Computed values

We ran r2SCAN+rVV10 on a single Sb adatom on Pt(100) (remark: this method missed its lab check on barriers) and found that its adatom migration barrier for hopping in the most favourable direction is 1.222 eV.

We ran RPBE on a single Sn adatom on Cu(100) (remark: the same calculation in r2SCAN+rVV10 missed its lab check on barriers) and found that its adatom migration barrier for hopping in the most favourable direction is 0.429 eV and its E<sub>exch</sub>, barrier for swapping with a top-layer atom is 0.705 eV.

We ran RPBE on a single Ti atom adsorbed on Re(0001) (remark: the same calculation in r2SCAN+rVV10 missed its lab check on barriers) and found that its adatom migration barrier for hopping in the most favourable direction is 0.194 eV.

When Al adatom (single) on Al(111), top layer Al_3Ti in composition is calculated with DFT-PBEsol (remark: not checked against measurements; the added element's arrangement is assumed), the adatom migration barrier for hopping in the most favourable direction is 0.040 eV.

We ran r2SCAN+rVV10 on a Bi monomer on bare InP(110) (remark: this method missed its lab check on barriers; a lower route may have been missed) and found that its adatom migration barrier for hopping in the most favourable direction is 0.386 eV.

When a single Nb atom adsorbed on W(110) is calculated with r2SCAN+rVV10 (remark: this method missed its lab check on barriers), the adatom migration barrier for hopping in the most favourable direction is 0.630 eV.

We ran RPBE on a single Ga adatom on bare TiN(100) (remark: the same calculation in r2SCAN+rVV10 missed its lab check on barriers; the program warned about an electronic state) and found that its adatom migration barrier for hopping in the most favourable direction is 0.272 eV.

When a lone rhodium adatom on monolayer MoSe<sub>2</sub> is calculated with DFT-PBEsol (remark: the same calculation in r2SCAN+rVV10 missed its lab check on barriers), the adatom migration barrier for hopping in the most favourable direction is 0.967 eV.